Simulation summary

At the LDA level, Ag1 Cs1 Pb3 (space group No. 119) shows a calculated density of 8.95 g/cm³ and a density of states at the Fermi energy of 0.65 per eV per atom.
At the r²SCAN+rVV10 level, Na1 Sb1 Sn1 (space group No. 186) shows a calculated density of 4.67 g/cm³, a decomposition energy ΔEd (compound minus competing phases) of -16 meV per atom and an atomisation energy per atom of 2.77 eV atom⁻¹.